DFT results

According to r2SCAN, Ca/Mo co-substituted Pca2₁ ZrO<sub>2</sub> (Ca on 6.25% of cation sites, Mo on 6.25% of cation sites) (zero stress, single Zr<sub>28</sub>Ca<sub>2</sub>Mo<sub>2</sub>O<sub>64</sub> SQS, homogeneous polarization switching via Pbcm, O ions crossing the cation planes) (remark: not checked against measurements) has a barrier height for polarization switching of 125.9 meV per formula unit, an energy of the switched state referenced to the as-built state, dopants staying on the same sites of 2.6 meV per formula unit and a half the switched polarization along c of 70.1 μC/cm².

According to r2SCAN on HSE06 geometries, Mo on Si's site in 4H-SiC [P63mc] (4H polytype, charge +1, spin 1/2, on the quasi-cubic site of Si, about Cs symmetry, nucleus: Si with 4 C at 1.88 to 1.90 Å, 3.18 Å from the atom with the most spin, mean of 6 alike) has a net unpaired spin inside the atomic Voronoi polyhedron of 0.016 electrons.

At the PBEsol level, the band of the O-H stretch of weakly hydrogen-bonded OH bonded to Si (the lower in wavenumber of 2 such; one mode per cell) at the reacting site before the step O-H* + HfCp(NMe2)3 → O-Hf(NMe2)3* + CpH on OH-terminated α-cristobalite SiO<sub>2</sub>(101) with 4.9 single Si-OH groups per nm² (1.6 nm² surface cell) (remark: not checked against measurements) shows an IR intensity per cell with the field normal to the surface of 15 km/mol.

According to r2SCAN+rVV10, Nd-doped rutile TiO<sub>2</sub> with 1 Nd replacing Ti and 1 interstitial H per 16 formula units (most stable configuration found, cell and ions fully relaxed, P1 symmetry, ideal rutile axes (a ≤ b)) (remark: not checked against measurements; the rutile cell is partly reconstructed; the rutile cell can't hold a distortion that may lower it) has a lattice parameter a of 4.590 Å, a cell parameter along the b axis of 4.665 Å, a lattice constant c of 3.009 Å, a V<sub>f</sub>.u. of 32.22 Å3 and a largest deviation of α, β or γ from 90° of 1.0 degrees.

According to transition-state theory on r2SCAN+rVV10, the reaction PH2C(CH3)3(g) → PHC(CH3)3* + H* (dissociative adsorption; PHC(CH3)3 goes to the Ga atom and H to the As atom) at the two atoms of one dimer (bare Ga and bare As) on clean (001) surface of GaAs in the c(4×4)α reconstruction (middle dimer of the dimer group, 1.28 nm² slab cell) (remark: this method missed its lab check on barriers) has a log10 of the rate constant in s⁻¹ from the adsorbed state at 400 °C of 2.3, a log10 of the rate constant in s⁻¹ from the adsorbed state at 550 °C of 4.3 and a log10 of the rate constant in s⁻¹ from the adsorbed state at 700 °C of 5.6.

At the HSE06 on r2SCAN geometries level, an O atom (bonded to 1 Ga and 3 Zn; 3.08 Å from the defect) at interstitial H (charge +1; as a hydroxyl; nearest metals Zn at 2.5 Å, Zn at 2.5 Å, Zn at 2.5 Å, Zn at 2.8 Å and Zn at 2.8 Å) in amorphous gallium zinc oxide with an atomic Ga:Zn ratio of 1:2 (remark: such values missed their lab check; a learned potential made the glass) shows a ¹⁷O quadrupolar coupling constant C_Q of -2.66 MHz.

At the r2SCAN + one-dimensional multiphonon theory with HSE06 coupling level, F on N's site next to S on N's site in wurtzite GaN [P63mc] (net spin 0 μB at charge +3 and 1 μB at charge +2, in a metastable form at charge +3) (remark: one charge is never the lowest (negative U); the pair isn't bound at some charges; one vibration describes it poorly; from an extrapolated curve; near or past the s-wave limit, so it only shows fast capture; such values missed their lab check badly, and real capture can be far faster) shows an electron capture cross-section σ<sub>n</sub> at 300 K via direct multiphonon emission, defect charge q = +3 before capture of 2.2e-12 cm².

At the rev-vdW-DF2 level, AlH(CH3) adsorbed on Al-terminated RuAl(100) precovered with 6.5 CH3 per nm² (1.07 nm² cell) (remark: this method missed its lab check on clean surfaces) shows a formation energy with respect to solid Al and gas-phase CH<sub>4</sub> of 0.51 eV and an adsorption energy penalty vs. the clean surface (positive = weaker binding) of 0.32 eV.

According to HSE06, O-deficient site (V_O) with added S close to the a-HfO<sub>2</sub>/a-InGaZnO<sub>4</sub> interface (5.7 angstroms inside the HfO<sub>2</sub> (amorphous) from interface 1) (remark: one site in one model; one charge is only metastable; the passivant doesn't stay bonded at the defect; includes a wider rearrangement of the stack; an unsure charge correction; its depth differs with its charge; this method missed its lab check) has a Fermi level above the amorphous InGaZnO<sub>4</sub> VBM at which charge states +6 and +5 have equal formation energy of 3.92 eV.

At the HSE06 level, O-deficient site (V_O) with added Cl close to the a-HfO<sub>2</sub>/a-SiO<sub>2</sub> interface (1.2 angstroms inside the HfO<sub>2</sub> (amorphous) from interface 1) (remark: one site in one model) shows a net magnetic moment (spin only) in charge state 0 of 1 Bohr magnetons, a closest-neighbor bond length of the Cl atom, to Hf, charge state 0 of 2.519 Å, an intrinsic atomic orbital (IAO) partial charge of Cl in charge state 0 of -0.27 e and a largest Hirshfeld-projected spin on any one atom, an Hf atom, charge state 0 of 0.35 Bohr magnetons.

According to r2SCAN+rVV10, planar-constrained hexagonal h-Zn<sub>0.67</sub>Mg<sub>0.33</sub>O doped with Sc on 8.33% of cation sites and charge-balanced by 4.17% cation vacancies (fully relaxed Zn<sub>26</sub>Mg<sub>16</sub>Sc<sub>4</sub>O<sub>48</sub> supercell, one special quasi-random structure) has an effective coordination number (ECN) of O of 4.4 and a mean bond length around O of 2.030 Å.

According to TASK, oxygen interstitial close to the amorphous SiO<sub>2</sub>/amorphous InGaZnO<sub>4</sub> interface (1.2 Å into the amorphous InGaZnO4 from interface 1, bonded to 1 In + 1 O at charge +2, bonded to 2 Ga + 1 In at charge -2) (remark: one site in one model; shallow levels aren't counted; includes a wider rearrangement of the stack; the defect moves or rebonds away from this site) has an equilibrium charge state for E<sub>F</sub> = E<sub>VBM</sub> of a-InGaZnO<sub>4</sub> of 2 e and a q at E<sub>F</sub> = E<sub>CBM</sub> of amorphous InGaZnO<sub>4</sub> of -2 e.

According to r2SCAN+rVV10//rev-vdW-DF2, the elementary step *SiBr<sub>2</sub>N(CH<sub>3</sub>)<sub>2</sub> → *SiBrN(CH<sub>3</sub>)<sub>2</sub> + *Br on the Si/Ti-terminated (131) facet of TiSi<sub>2</sub> (C54 structure, a < b < c) (remark: not checked against measurements; a bond is so stretched that an adsorbate may be little more than its pieces; a pose with a barely broken bond is lower) has a surface reaction energy ΔE, each adsorbate in its own cell of -0.60 eV.

According to ωB97M-V/SMD//B3LYP-D4, the Ge-H bond cleavage of cluster GeH(SiH<sub>3</sub>)<sub>2</sub>-H (SiGe model) by F⁻(aq) with NH<sub>4</sub>⁺(aq) (3 extra explicit H2O, [preassociated etchant] = 1 M, direct route, no adduct) (remark: this method missed its lab check) has a Gibbs free energy of the reactant complex relative to the separated reactants at 25 °C of 31.9 kJ/mol, a Gibbs energy of the transition state relative to the separated reactants (Ge-F forms, Ge-N forms, Ge-H breaks and H transfer, 25 °C) of 147.0 kJ/mol and a free energy of the product complex with respect to the isolated reactants at 25 °C of 53.8 kJ/mol.

At the rev-vdW-DF2 level, the CH<sub>3</sub>Br/HfSi(210) adsorption system (Si-terminated surface, crystal axes chosen so that b < c < a) shows a zero-point energy change on adsorption (ΔZPE) of 0.02 eV, a net Bader charge of the adsorbate of -0.05 e, an adsorption-induced work function change at a coverage of one adsorbate per 1.07 nm² of -0.64 eV and a maximum harmonic vibrational wavenumber of the adsorbate of 3104 1/cm.

At the HSE06 ΔSCF level, a Ga atom (bonded to 2 N at 1.89 to 1.95 Å and 2 O at 1.98 to 2.00 Å; bonded to the added O; 0.8 Å into the GaN from the interface at the Ga face (0001) of GaN) at an N vacancy with added O (charge +1; 1.3 Å into the GaN from the interface at the Ga face (0001) of GaN) in a stack of SiO2 on the polar faces of GaN (remark: atoms' shifts narrowly missed their lab check; one small model of the interface) shows a change in the same atom's Ga 2p binding energy on introducing the defect of 0.97 eV.

At the RPBE//rev-vdW-DF2 level, the reaction H2* + Cl* → HCl* + H* on Al-terminated Al3Ta(110) precovered with 8.6 Cl per nm² (supercell area of 1.4 nm²) (remark: the surface itself rearranges; the layer rearranges into a lower form than its reference; the layer has a lower arrangement that the search missed; may include a further rebuilding of the surface) shows a reverse barrier referenced to the products adsorbed separately of 2.09 eV.

According to DD-r2SCAN, a Pt substitutional on Ge in argutite (germania) (lowest-energy configuration for each charge state) (remark: not checked against measurements) has an Ω<sub>rel</sub> at q = 0 of 4.8 Å3, a slope of the defect formation energy versus biaxial strain in the (001) plane (tensile positive) for charge state 0 of -55 meV/% and a strain coefficient of the formation energy for uniaxial stress along [100], tension positive, charge state q = 0 of -14 meV/%.

At the r2SCAN level, a Ga atom (bonded to 5 O; 3.98 Å from the defect) at an O vacancy holding one H (charge +1; as H on metal; the missing O was bonded to 3 Ga; nearest metals Ga at 1.8 Å, Ga at 2.2 Å, Ga at 2.3 Å, Ga at 3.1 Å and Ga at 3.6 Å) in amorphous form of Ga<sub>2</sub>O<sub>3</sub> (remark: such values missed their lab check; a learned potential made the glass; the sign means little, as η is near 1) shows a quadrupole interaction constant C_Q of the ⁷¹Ga nucleus of 12.5 MHz and an EFG tensor asymmetry of 0.98.

At the RPBE//r2SCAN+rVV10 level, the reaction CH3(g) + H* → CH4(g) (abstraction by a radical) at a surface Si atom on hydrogen-terminated Si(001)-2×1 surface (cell area 2.36 nm²) (remark: not checked against measurements) shows an adsorption energy E<sub>ads</sub> of the reactant (negative = exothermic) of 0.07 eV, a ΔE<sub>rxn</sub> (separated reactants → separated products) of -1.30 eV, a net energy change for adsorption plus surface reaction, starting from separated reactants and excluding product desorption of -1.17 eV and a volatile by-product desorption energy of -0.12 eV.

At the ωB97M-V//ωB97X-D3(BJ) level, the gas-phase dissociative electron attachment e⁻ + ZrCl3(hfac) → ZrCl2(hfac) + Cl⁻ (hfac: hexafluoroacetylacetonato) (remark: not checked against measurements) shows a 0 K thermochemical threshold energy of 0.12 eV.

According to r2SCAN on HSE06 geometries, the complex formed by a Ta substitutional on Hf and an In substitutional on Hf in monoclinic hafnia [P2<sub>1</sub>/c] (charge +1, spin 1/2, about C1 symmetry, nucleus: O with 2 Hf at 2.14 to 2.23 Å and 1 In at 2.20 Å, with the most spin) (remark: in a test radical the isotropic part was over 25% off the all-electron value) has a ¹⁷O hyperfine coupling (A<sub>xx</sub> + A<sub>yy</sub> + A<sub>zz</sub>)/3 of -82.7 MHz and an axial component of the ¹⁷O hyperfine tensor, (A∥ − A<sub>iso</sub>)/2 of -104 MHz.

According to ωB97X-D3(BJ), the gas-phase oxidative addition of NH<sub>3</sub> to Ru(CH<sub>2</sub>CHCH<sub>2</sub>)<sub>2</sub> to form RuH(CH<sub>2</sub>CHCH<sub>2</sub>)<sub>2</sub>(NH<sub>2</sub>) has a Hirshfeld (stockholder) charge of ruthenium in the product of 0.43 e.

At the transition-state theory on r2SCAN+rVV10 level, a single Ir adatom on Nb(100) (remark: this method missed its lab check on barriers) shows a hopping rate per path in the easiest direction at 25 °C of 1.4e-24 s⁻¹, a hopping rate per path in the easiest direction at 100 °C of 2.7e-17 s⁻¹, a hopping rate per path in the easiest direction at 250 °C of 5.4e-09 s⁻¹ and a hopping rate per path in the easiest direction at 400 °C of 0.00022 s⁻¹.